Computed values

Crystal & Symmetry & System & Method & Remark & Result \\
\hline
CeCoGe3 & I4mm & Zr substituting for Ce, 1 in 5 & HSE06 hybrid DFT & doubtful: the cells may be in different spin or electronic states, so their differences needn't come from the stated change & density of electronic states g(E) within roughly 0.4 eV on either side of the Fermi level 0.494 states/eV per atom \\
TiPtS3Se & Cm, #8 & neutral Ti-on-Pt antisite defect, 36-atom simulation cell, with respect to the elemental phases & HSE06+D3(BJ) & doubtful: it includes the strain energy of another functional's geometry & ΔE_f -3.0 eV \\
ZrNi2Cu & I4/mmm, #139 & neutral Zr-on-Ni antisite defect, calculated in a cell of 32 atoms & HISS & - & density of electronic states g(E) within roughly 0.4 eV on either side of the Fermi level 0.346 states/eV per atom \\
InSb3S6 & P21/m, #11 & sheet, 1 monolayer & MS0 & - & electron affinity 4.5 eV \\
ordered In0.75Al0.25As & Pm, #6 & Ge incorporated on the Al sublattice (site 1 of 2), substituted fraction x = 1/4 & TM & doubtful: it includes the strain energy of another functional's geometry & substitution energy E_sub 1.2 eV \\
InGaSe3 & C2/m & sheet, 1 layer & r2SCAN meta-GGA & doubtful & average electron effective mass 0.28 m0 \\
Ni5Ga2Si & I4/mmm, #139 & neutral missing Si atom, calculated in a cell of 32 atoms & r²SCAN+rVV10 & doubtful: the average over energy may be far from the value at the Fermi level itself, and can even change the other way & density of electronic states g(E) within roughly 0.4 eV on either side of the Fermi level 0.765 states/eV per atom \\
Fe3Pt2 & I4/mmm, #139 & (1 0 1)-oriented surface, d_slab = 7.9 Å & r2SCAN meta-GGA & - & work function 4.5 eV \\
TiNi3Zn2 & P-3m1, #164 & (10-10)-oriented surface, d_slab = 7.1 Å & DFT-LDA & - & density of electronic states g(E) within roughly 0.2 eV on either side of the Fermi level 0.758 states/eV per atom \\
Ta2MoO6 & P42/mnm, #136 & (0 0 1)-oriented surface, d_slab = 17.0 Å & DFT-LDA & doubtful: it includes the strain energy of another functional's geometry & surface energy σ 2.6 J/m^2 \\
Cr2Hf2C3 & C2/m, #12 & (0 0 1)-oriented surface, d_slab = 9.7 Å & r2SCAN meta-GGA & doubtful & surface energy σ 1.8 J/m^2 \\
Mg2PdAl & P63/mmc, #194 & (0001)-oriented surface, d_slab = 4.3 Å & r2SCAN meta-GGA & doubtful & work function 2.6 eV \\